DFT results

sX-LDA gives trigonal Sc2O2S in No. 164 (-1.5% biaxial strain in the (0001) plane) a theoretical VBM–CBM gap of 2.8 eV.
PET-MAD-S 1.6 (machine-learned potential) predicts that orthorhombic Ba-Au-Cu compound Ba2AuCu in No. 38 has a lowest q = 0 optical phonon frequency ν_opt (minus sign if imaginary) of 59.65 cm-1.